Simulation summary

With AM05, we obtain for Al$_2$SiGeO$_7$ (No. 8) an electron effective mass of 0.45 m_e. With DFT (PBEsol), we obtain for In2AlP2As (Imm2) (on the lattice of In2GaP2As) an electron effective mass of 0.08 m_e. Calculations on ordered Hf$_{0.5}$Zr$_{0.25}$Ti$_{0.25}$O$_2$ (No. 8) (-3% equibiaxial strain in (010)) with DFT (PBEsol) yield an electron effective mass of 0.85 m_e. Calculations on PbGeSSe (Pmn21) with DFT (PBEsol) yield an electron effective mass of 0.14 m_e. Calculations on GaAl$_2$As$_3$ (No. 44) (at a pressure of 3 GPa) with DFT-LDA (remark: doubtful) yield an electron effective mass of 0.31 m_e. With PBE+D3, we obtain for ordered In$_{0.5}$GaAl$_{0.5}$Se$_3$ (No. 8) an electron effective mass of 0.16 m_e. With AM05, we obtain for MgZnSi2N4 (Pc) (at 20 GPa) an electron effective mass of 0.40 m_e. Calculations on a freestanding sheet of ordered Sn$_{0.5}$Ge$_{0.5}$S$_{0.5}$Se$_{0.5}$ (+2% uniaxial strain along the shortest lattice vector, other dimensions fixed) with DFT (PBEsol) (remark: doubtful) yield an electron effective mass of 0.16 m_e. Calculations on ordered SnSe$_{1.25}$S$_{0.75}$ (No. 8) (+0.5% [100] uniaxial strain) with r2SCAN+D3(BJ) yield an electron effective mass of 0.36 m_e. With DFT (PBEsol), we obtain for RbNaBeF$_4$ (No. 173) (keeping the KNaBeF$_4$ lattice) an electron effective mass of 0.60 m_e. Calculations on ordered Mg$_{0.25}$Cd$_{0.25}$Zn$_{0.5}$O (No. 160) with DFT (PBEsol) yield an electron effective mass of 0.15 m_e. With DFT (PBE), we obtain for Na2MgC2O6 (R-3) (at 5 GPa) an electron effective mass of 1.24 m_e. Calculations on Ba$_3$HfTi$_2$O$_9$ (No. 123) (at a pressure of 3 GPa) with DFT (PBEsol) yield an electron effective mass of 0.61 m_e. In experiments on unstrained AlAs (zincblende, F-43m), the electron mass is 0.35 m_e (300 K). With r2SCAN meta-GGA, we obtain for AlAs (No. 216) (keeping the AlP lattice) an electron effective mass of 0.29 m_e. With DFT (PBEsol), we obtain for cotunnite (PbCl$_2$) (+2.25% equibiaxial strain in (010)) (remark: doubtful) an electron effective mass of 0.60 m_e. With SCAN, we obtain for CHfSiO6 (P1) (+3% biaxial strain in the (100) plane, other dimensions held) an electron effective mass of 1.94 m_e. With SCAN, we obtain for Hf3ZrO8 (P1) (+0.75% biaxial strain in the (001) plane) an electron effective mass of 2.13 m_e. Calculations on SnHf$_2$N$_4$ (No. 74) with GLLB-SC yield an electron effective mass of 0.32 m_e. With DFT (PBEsol), we obtain for a freestanding sheet of ordered Zr$_{0.5}$Ti$_{0.5}$SnS$_4$ (under an in-plane biaxial strain of +1.5%) an electron effective mass of 1.08 m_e. With DFT (PBEsol), we obtain for Mg$_2$Cd$_4$ZnSe$_7$ (No. 160) (+2% [0001] uniaxial strain) an electron effective mass of 0.09 m_e. With DFT (PBEsol), we obtain for InGaMgO$_4$ (No. 160) an electron effective mass of 0.24 m_e. Calculations on brannerite-type ThTi$_2$O$_6$ with DFT (PBEsol) (remark: doubtful) yield an electron effective mass of 1.67 m_e. With r2SCAN+D3(BJ), we obtain for CsSrBr$_3$ (No. 62) an electron effective mass of 0.36 m_e. Calculations on Cd$_6$S$_5$Se (No. 156) with r2SCAN meta-GGA yield an electron effective mass of 0.15 m_e. Measurements on unstrained SiC (phase not stated) find an electron mass of 0.6 m_e. Calculations on SiC (No. 186) (+1% equibiaxial strain in (0001)) with GFN1-xTB (tight binding) yield an electron effective mass of 0.57 m_e. With r2SCAN meta-GGA, we obtain for Sc$_2$AsPO$_8$ (No. 119) (+1% [100] uniaxial strain) (remark: doubtful) an electron effective mass of 0.89 m_e. With DFT (PBEsol), we obtain for ordered In$_{0.25}$Ga$_{0.25}$Al$_{0.5}$Sb (No. 25) an electron effective mass of 0.12 m_e. Calculations on MgZn$_5$S$_6$ (No. 25) with DFT (PBE) yield an electron effective mass of 0.18 m_e. With DFT (PBEsol), we obtain for ordered Ge$_{2.5}$Sn$_{0.5}$N$_4$ (No. 82) an electron effective mass of 0.18 m_e. Calculations on quartz-type GeO$_2$ (uniaxial [1$\bar{1}$00] strain of +1.5%, laterally clamped) with DFT (PBEsol) yield an electron effective mass of 0.41 m_e. With DFT (PBEsol), we obtain for Mg$_2$LaTe$_3$F (No. 187) an electron effective mass of 0.35 m_e. Calculations on ZnZrI$_6$ (No. 146) with GLLB-SC yield an electron effective mass of 0.69 m_e.